EtOH adsorbed on bare 4H-SiC(11-20), coverage 0.93 per nm², reacted: split into C2H5O (on Si) and H (on C), 1 O-H bond opened / ωB97M-V//r2SCAN+rVV10 (remark: the same calculation in r2SCAN+rVV10 missed its lab check; other products may be lower) / reactive chemisorption energy, gas-phase reference (negative = exothermic): -3.56 eV
diamond cubic Si, defect pair of a substitutional Te dopant and a substitutional Bi dopant (Te_Si–Bi_Si), spin-polarized, total moment 1 μB at charge state +2 and 0 μB at charge state +1 / HISS (remark: one charge is never the lowest (negative U); it has rearranged away from the named sites; the pair isn't bound at some charges) / mass-weighted atomic displacement between the relaxed +2 and +1 charge states: 9.43 amu^½ Å / largest single-atom relaxation between charge states +2 and +1: 0.63 angstrom
BHOC(CH₃)(CHC(CH₃)(O))(ads) on Pt(111) / rev-vdW-DF2 / net adsorbate charge (Bader partitioning of the electron density): 0.20 e / adsorbate-induced work function change, one adsorbate per 1.29 nm²: -0.88 eV / largest harmonic frequency of the adsorbed species: 3061 cm⁻¹
monoclinic ZrO₂, defect pair of a N dopant on an O site and a Ge dopant on a Zr site (N_O–Ge_Zr), charge +3, on the O site with 3 Zr at 2.05 to 2.16 Å, atom: Ge with 4 O at 1.82 to 1.90 Å and 1 N at 1.89 Å, part of the defect / r2SCAN ΔSCF (remark: such values missed their lab check) / Ge 2p core-level binding energy shift relative to substitutional Ge on the Zr site in charge state 0: 0.67 eV / initial-state component of the Ge 2p XPS chemical shift, referenced to germanium substituting for zirconium in the 0 charge state: 0.76 eV / final-state screening term in ΔEB(Ge 2p) relative to Ge_Zr(q = 0): -0.09 eV
amorphous In-Ga-Zn oxide (In:Ga:Zn = 1:4:1), Ga atom (bonded to 5 O; 3.96 Å from the defect) at an O vacancy (charge +2; the missing O was bonded to 3 Ga; nearest metals Ga at 1.6 Å, Ga at 2.3 Å, Ga at 3.0 Å, Ga at 3.2 Å and Ga at 3.3 Å) / r2SCAN (remark: such values missed their lab check; a learned potential made the glass; includes a lasting rearrangement of the glass) / ⁷¹Ga NMR quadrupolar coupling parameter C_Q: -21.9 MHz / quadrupole asymmetry parameter η: 0.50
inward diffusion of O at the Al-terminated (110) surface of the γ phase of TiAl, indices of the four-atom cell, the most weakly bound atom of an adsorbed layer of 10.2 O atoms/nm² (7 per cell), with the others left on the surface, from its most stable site up to 2.15 Å deep to that 2.15 to 5 Å deep / RPBE + harmonic transition-state theory on rescaled rev-vdW-DF2 geometries and vibrations (remark: not checked against measurements; metastable, as a structure with another adatom moved lies lower) / log₁₀ rate constant (s⁻¹) at 200 °C: -1.2 / log₁₀ rate constant (s⁻¹) at 300 °C: 1.2 / log₁₀ rate constant (s⁻¹) at 400 °C: 3.0
α-cristobalite SiO2(101) with 4.9 single silanols per nm², reaction O-BMe2* + O3 → O-BMe(OOOMe)* (oxidant's insertion; following O-H* + BMe3 → O-BMe2* + CH4; the grafted B is bonded to one O of the surface), 1.63 nm² cell / transition-state theory on rev-vdW-DF2//r2SCAN+rVV10 (remark: not checked against measurements; a barrierless path may exist; a lower path may exist; one determinant describes ozone poorly; other bonds change too) / log10 k_ads→TS (k in s⁻¹) at 300 °C: 9.8 / log10 k_ads→TS (k in s⁻¹) at 400 °C: 10.0
AgCl bulk (space group Fm-3m), etch reaction AgCl(s) + TMEDA(g) → AgCl(TMEDA)(g) (TMEDA = tetramethylethylenediamine) / r2SCAN+rVV10 / overall ΔE per removed atom: 0.74 eV
transition state of the gas-phase ligand exchange Rh(Me-amd)(CO)2 + Al(CH3)3 → Rh(CH3)(CO)2 + Al(Me-amd)(CH3)2, singlet path, step 1 of 2; Me-amd: N,N'-dimethylacetamidinate / ωB97X-D3(BJ) / magnitude of ν_imag: 102 cm⁻¹ / total Hirshfeld charge of the reactant 1 fragment: 0.25 e
amorphous indium zinc oxide with an atomic In:Zn ratio of 2:1, In atom (bonded to 5 O; 3.98 Å from the defect) at an O vacancy with one H 3.7 Å away (charge -1; as H on metal; the missing O was bonded to 1 In and 2 Zn; the metals nearest to the vacant site are Zn at 1.7 Å, In at 1.8 Å, Zn at 1.8 Å, Zn at 3.0 Å and In at 3.4 Å) / HSE06 on r2SCAN geometries (remark: such values missed their lab check, which had only other elements; a learned potential made the glass; it may ionize in a larger cell; metals trap two of the electrons, and in HSE06 such forms are almost never as stable as charge +1) / ¹¹⁵In quadrupolar coupling constant C_Q: -114 MHz
gas-phase ligand exchange Ni(tmeda)Cl2 + Al(CH3)3 → Ni(tmeda)(CH3)Cl + Al(CH3)2Cl, tmeda: tetramethylethylenediamine / ωB97X-D3(BJ) (remark: a ground state's spin is unsure) / reaction entropy ΔSr (298 K, 1 bar): 8.7 J/(mol K) / ΔZPE of reaction: 0.6 kJ/mol
the reaction Mo(NH3)I2* → Mo(NH2)I2* + H* on Mo/N-terminated β-Mo2N(001) / r2SCAN+rVV10//rev-vdW-DF2 (remark: the same calculation in rev-vdW-DF2 missed its lab check; the barrier may be too low, as DFT didn't follow the whole path) / activation energy (Ea) relative to the adsorbed reactant state: 1.13 eV